Calculated properties

La₂Mn₃RhP₄ (space group P4̄m2, no. 115) by r2SCAN meta-GGA => volume per atom 18 Å³ per atom
CuInHfS₄ (space group Imma, no. 74) by HSE06 hybrid DFT => calculated electronic band gap 1.3 eV
Ti₃BeGe₄Sb₂ (space group P4/nmm, no. 129), (116)-oriented surface by r2SCAN meta-GGA => surface energy per unit area 1.1 J/m2
ZnBeSnSiN4 (space group I-4), (123) surface by r2SCAN meta-GGA (remark: may be polar) => surface energy per unit area 2.4 J/m2
CsTiTe₂ (space group R3̄m, no. 166) by r2SCAN+rVV10 (remark: the magnetic order is undecided) => maximum on-site magnetic moment 0.95 Bohr magnetons, volume magnetization μ_0M 0.00 T, magnitude of the spin polarization at the Fermi level 0.00 %, lowest energy among non-FM spin configurations, referenced to FM -1 meV per magnetic atom
Fe₄GaS₈ (space group F4̄3m, no. 216) by r2SCAN+rVV10 => maximum on-site magnetic moment 1.73 Bohr magnetons, volume magnetization μ_0M 0.38 T, magnitude of the spin polarization at the Fermi level 100 %, lowest energy among non-FM spin configurations, referenced to FM 7 meV per magnetic atom
Hf3P2N2 (space group R-3m) by r2SCAN meta-GGA => ΔH_f -1.6 eV atom⁻¹
K2Na13 (space group P42/mnm), (310) surface by r2SCAN meta-GGA => surface energy per unit area 0.2 J/m2
Bi4As3Se (space group Pm) by r2SCAN+rVV10 => ΔH_f -0.1 eV atom⁻¹
NbCo₅ (space group P4/mmm, no. 123) by r2SCAN meta-GGA => net magnetization 1.0 Bohr magnetons per atom
Al₄SbSiTe₃ (space group C2/m, no. 12) by HSE06 hybrid DFT => calculated electronic band gap 1.3 eV
PbBi2O4 (space group P2) by optB86b-vdW => calculated direct band gap 1.64 eV
TiRh3Ga2 (space group Cmme) by r2SCAN meta-GGA => bulk modulus B 216 GPa
MnIrSi (space group Pnma, no. 62) by r2SCAN meta-GGA => maximum on-site magnetic moment 3.86 Bohr magnetons, volume magnetization μ_0M 0.00 T, magnitude of the spin polarization at the Fermi level 0.00 %, lowest energy among non-FM spin configurations, referenced to FM -24 meV per magnetic atom [experiment: ordered moment = 3.8 μB (for Mn, non-collinear cycloidal magnetic structure, neutron scattering)]
CuTi₄S₈ (space group F4̄3m, no. 216), (100)-oriented surface by r2SCAN meta-GGA => WF 5.3 eV
ThMgPN (space group P4/nmm) by r2SCAN meta-GGA => net magnetization 0.0 Bohr magnetons per atom
Ac₂ZnO₄ (space group P4₂/ncm, no. 138) by r2SCAN meta-GGA => volume per atom 15 Å³ per atom
Ga₂Mo₃O₁₂ (space group Pbcn, no. 60) by r2SCAN+U => ρ_calc 3.79 g/cm³, decomposition energy ΔE_d (compound minus competing phases) -1 meV per atom
CrVTeO6 (space group P42nm) by r2SCAN+U => net magnetization 0.0 Bohr magnetons per atom
Zr₃Pd₅In (space group P4/nmm, no. 129) by r2SCAN meta-GGA => volume per atom 18 Å³ per atom
Sr₇HgSc₁₆Se₃₂ (space group Cm, no. 8) by HSEsol => ΔH_f -2.0 eV atom⁻¹
Sb2Te3 (space group P21/m) by r2SCAN+D4 => ΔH_f -0.1 eV atom⁻¹ [experiment: Sb2Te3 (R-3m): formation enthalpy = -56.49 kJ/mol, or -0.1171 eV/atom (273 K, metal solution calorimetry)]
antifluorite Ca₂Ge by r2SCAN meta-GGA => ΔH_f -0.7 eV atom⁻¹
NiFeTi₃Mo₁₇S₃₉ (space group P1, no. 1), (001)-oriented surface by r2SCAN meta-GGA => molecular H₂O adsorption energy (DFT, r2SCAN) -1.19 eV
Co2F5 (space group C2/c) by r2SCAN+U => ρ_calc 4.21 g/cm³
PbGd₈O₁₃ (space group P2₁/m, no. 11) by r2SCAN meta-GGA => decomposition energy ΔE_d (compound minus competing phases) 47 meV per atom
Sc₂HgB₃ (space group P3̄m1, no. 164) by r2SCAN meta-GGA => G 63 GPa, Young's modulus (Y) 164 GPa
Ca4AlSi3 (space group P-1) by r2SCAN meta-GGA => volume per atom 25 Å³ per atom
Ni₄GeO₆ (space group C2/m, no. 12) by r2SCAN+U => ΔH_f -1.4 eV atom⁻¹
Li₂CdSiSe₄ (space group Pmn2₁, no. 31) by HSE06 hybrid DFT => calculated direct band gap 3.00 eV, calculated electronic band gap E_g with SOC included 2.91 eV
CuCrMo₂O₈ (space group P1̄, no. 2) by r2SCAN+U => net magnetization 0.0 Bohr magnetons per atom
NaHf₂Ta₂Al₁₃Si (space group P4/nmm, no. 129) by r2SCAN meta-GGA => G 84 GPa, Young's modulus (Y) 196 GPa